DFT results

Compound	Space group	Functional	Total magnetic moment per atom [μB per atom]
Hf$_3$Nb$_3$Sn$_2$B	P-62m	r²SCAN	0.00
Sc2B2Cl	P63/mmc	r²SCAN+rVV10	0.00